DFT results

Within HSE06, Rb2PdI5 (Cmmm) is found to have a calculated least direct gap of 0.68 eV.
Within PBE+D3, S2O7I3Cl3 (#1) is found to have a calculated least direct gap of 1.40 eV.